{"compound": "calcium atom replacing tungsten in a free-standing 2H-WS2 monolayer", "method": "rev-vdW-DF2", "remark": "such values missed their lab check", "acceptor level (−/0) above E_v [eV]": 0.83, "acceptor level (−/0) below E_c [eV]": 1.03, "absolute (0/-1) transition level (vacuum level = 0) [eV]": -5.10, "double acceptor level (2−/−) above E_v [eV]": 1.78, "double acceptor level (2−/−) below E_c [eV]": 0.08, "absolute (-1/-2) transition level (vacuum level = 0) [eV]": -4.15}